First-principles data

With mBEEF, we obtain for the (100) CoPTe surface (Pca2_1) (8.7 Å film) a theoretical electronic band gap of 0.22 eV.